Calculated properties

We ran DFT-PBEsol on the neutral zirconium vacancy in rhombohedral ZrLi<sub>2</sub>TeO<sub>6</sub> (R3) (40-site supercell) and found that its average outward movement of the atoms coordinating the defect site is 0.140 angstrom and its maximum host-atom displacement is 0.965 angstrom. When Ca2TiNbO6 (P4/mmm) is calculated with DFT-PBE, the density of states N(E) averaged over approximately E<sub>F</sub> ± 0.4 eV is 0.202 states/eV per atom. We ran DFT-PBE on tetragonal Ag<sub>2</sub>In<sub>3</sub>MgSr<sub>2</sub> (I4mm) and found that its density of states N(E) averaged over approximately E<sub>F</sub> ± 0.4 eV is 0.411 states/eV per atom. When a monoclinic GeSiN<sub>2</sub>O(100) slab (P2<sub>1</sub>) (19.2 Å thick) is calculated with PBE+D3(BJ), the ionization energy is 6.74 eV. We ran DFT-PBE on a trigonal NiZnTe<sub>2</sub>(10-10) slab (P-3m1) (11.0 Å thick) and found that its workfunction is 4.72 eV. When a thin (100)-oriented layer of WMg (roughly 12 Å in thickness, outermost Mg sites occupied by Li) is calculated with DFT-PBE, the mean nearest-neighbor separation is 2.672 angstrom, the thickness d from the bottommost to the topmost atom is 10.33 angstrom and the first-neighbor distance from a substitutional site to the film's host atoms is 2.771 angstrom. When orthorhombic Sn<sub>2</sub>Ag<sub>3</sub>Au<sub>3</sub> (Amm2) is calculated with AM05 (remark: doubtful), the density of states N(E) averaged over approximately E<sub>F</sub> ± 0.4 eV is 0.310 states/eV per atom. When hexagonal Sc<sub>2</sub>CO (P-6m2) is calculated with DFT-PBEsol, the E<sub>f</sub> is -1.83 eV atom⁻¹.